When Mg4Si3GeP2As6 in #1 is calculated with HSE06, the volume is 22.9 Å³/atom. When Cr4SbSe8 in R-3m is calculated with PBEsol, the density of states within about 0.4 eV of the Fermi level is 0.456 states/eV per atom, the spin polarisation near the Fermi level is 87.97 % and the largest spin moment on one atom is 3.032 μB. We ran PBEsol on platinum incorporated on the nickel sublattice in L12 trinickel aluminide (substitution level 1/24) and found that its substitution energy is -0.42 eV. When FeCo5Al6 in #65 is calculated with r²SCAN-L, the density of states within about 0.4 eV of the Fermi level is 0.343 states/eV per atom. We ran r²SCAN-L on Hf4PtAu7Al4 in #44 (small pair separation) and found that its density of states within about 0.4 eV of the Fermi level is 0.290 states/eV per atom. We ran SG4 on Au2Ag2SnBi in #107 and found that its calculated band gap is 0.00 eV. When Y4CuAg3Se8 in #156 is calculated with HSE06, the energy of mixing from YCuSe2 and YAgSe2 in the P3m1 structure is 6.508 meV/atom. We ran HSE06 on ZrFe2OsB2 in #65 and found that its calculated band gap is 0.00 eV. When ruthenium incorporated on the zirconium sublattice in CdI2-type zirconium(IV) telluride (substitution level 1/9) is calculated with PBEsol+DMFT, the largest lasting moment of a d shell in the paramagnet is 0.260 μB and the largest instantaneous moment of a d shell is 1.450 μB. We ran HISS+SOC on K2NaSbO4 in #82 and found that its calculated band gap is 5.39 eV. When a ZnGaNO(010) slab in #26 (16.7-Å-thick slab) is calculated with LAK, the ionization energy is 5.95 eV. When a ScHf2Zr4(11-20) slab in #166 (6.4-Å-thick slab) is calculated with PBEsol (remark: doubtful: this method may have relaxed the cell to another structure than the given one), the work function is 3.31 eV. When a scandium monoantimonide(11-20) slab in #194 (8.2-Å-thick slab) is calculated with PBEsol, the surface energy is 1.10 J/m2. We ran r²SCAN-L on a vanadium tetraphosphide(001) slab in #12 (14.6-Å-thick slab) and found that its work function is 5.31 eV. When the (110) surface of Ni in Fm-3m (4.9 Å film) is calculated with r2SCAN, the net moment is 0.77 μB/atom. When a RbLiZnO2(100) slab in #12 (14.3-Å-thick slab) is calculated with HSE06, the surface energy is 0.53 J/m2.